Task: estimate the HSE06//r2SCAN+rVV10 result for the removal of one surface atom as SiH(g) on Si(110), with one H on each top Si atom (1.25 nm² cell) (remark: not checked against measurements; an upper bound).
Answer: minimum removal energy over the sites sampled, any ligands coming from the surface 6.21 eV